Calculated properties

Calculations on gas-phase negative ion formation via e⁻ + CrO2H2 → Cr(O)H2⁻ + O with PBE0-D3(BJ)//ωB97X-D3(BJ) (remark: not checked against measurements; the double hybrid and the other functionals disagree) yield an E_th (thermochemical, 0 K) of 2.40 eV. Calculations on dissociative ionization of gaseous RuOI into RuI + O⁺ + 2 e⁻ by electron impact with ωB97M-V//ωB97X-D3(BJ) (remark: not checked against measurements; a ground state's spin is unsure) yield an E_th (thermochemical, 0 K) of 18.18 eV. With ωB97M-V//ωB97X-D3(BJ), we obtain for the gas-phase dissociative electron attachment e⁻ + MoCpMe → MoCp⁻ + CH3 (remark: not checked against measurements) an E_th (thermochemical, 0 K) of 2.09 eV. With CCSD(T)//ωB97X-D3(BJ), we obtain for the gas-phase dissociative ionization e⁻ + AlMe(iBu) → AlMe⁺ + iBu + 2 e⁻ (remark: not checked against measurements) an E_th (thermochemical, 0 K) of 9.52 eV. Calculations on the gas-phase dissociative ionization e⁻ + MoOF2 → MoF2 + O⁺ + 2 e⁻ with CCSD(T)//ωB97X-D3(BJ) (remark: not checked against measurements; a large triples correction) yield an E_th (thermochemical, 0 K) of 20.37 eV. Calculations on dissociative ionization of gaseous ScCl2I into ScClI + Cl⁺ + 2 e⁻ by electron impact with PBE0-D3(BJ)//ωB97X-D3(BJ) (remark: not checked against measurements) yield an E_th (thermochemical, 0 K) of 18.08 eV. Calculations on fragmentation of a free VS molecule into atomic vanadium and the S⁻ anion upon electron capture with B2GP-PLYP-D3(BJ)//ωB97X-D3(BJ) (remark: not checked against measurements; a ground state's spin is unsure) yield an E_th (thermochemical, 0 K) of 2.12 eV. With ωB97M-V//ωB97X-D3(BJ), we obtain for the gas-phase dissociative ionization e⁻ + NEt3 → CH3CH2N(CH2)CH2CH3⁺ + CH3 + 2 e⁻ (parent molecule: triethylamine) an E_th (thermochemical, 0 K) of 8.62 eV. Calculations on the gas-phase ion-pair formation e⁻ + SiN → Si⁻ + N⁺ + e⁻ (parent molecule: silicon mononitride) with B2GP-PLYP-D3(BJ)//ωB97X-D3(BJ) (remark: not checked against measurements) yield an E_th (thermochemical, 0 K) of 17.53 eV. Calculations on gas-phase negative ion formation via e⁻ + SeI2 → SeI⁻ + I with B2GP-PLYP-D3(BJ)//ωB97X-D3(BJ) (remark: not checked against measurements) yield an E_th (thermochemical, 0 K) of -0.89 eV. Calculations on the gas-phase dissociative electron attachment e⁻ + GaCl2(dmp) → GaCl(dmp) + Cl⁻ (dmp: 3-dimethylaminopropyl) with PBE0-D3(BJ)//ωB97X-D3(BJ) (remark: not checked against measurements) yield an E_th (thermochemical, 0 K) of 1.10 eV. With B2GP-PLYP-D3(BJ)//ωB97X-D3(BJ), we obtain for the gas-phase ion-pair formation e⁻ + AlH2(OiPr) → AlH2⁻ + OiPr⁺ (rearranged) + e⁻ (remark: not checked against measurements) an E_th (thermochemical, 0 K) of 9.71 eV. Calculations on the gas-phase dissociative ionization e⁻ + Pt(MeCp)Me2 → PtMe2⁺ + MeCp + 2 e⁻ with PBE0-D3(BJ)//ωB97X-D3(BJ) (remark: not checked against measurements) yield an E_th (thermochemical, 0 K) of 10.59 eV. Calculations on H⁻ formation from gaseous ZrHF by electron-induced ion-pair dissociation, leaving ZrF⁺ with PBE0-D3(BJ)//ωB97X-D3(BJ) (remark: not checked against measurements) yield an E_th (thermochemical, 0 K) of 9.10 eV. With ωB97M-V//ωB97X-D3(BJ), we obtain for e + Ir(CO)(NH3) → NH3 + Ir(CO)+ + 2e (dissociative ionization, gas phase) (remark: not checked against measurements) an E_th (thermochemical, 0 K) of 10.17 eV. With CCSD(T)//ωB97X-D3(BJ), we obtain for the loss of F⁻ from CH2FCH2F on gas-phase electron attachment to leave neutral CH2FCH2 (parent molecule: 1,2-difluoroethane) (remark: not checked against measurements) an E_th (thermochemical, 0 K) of 1.41 eV.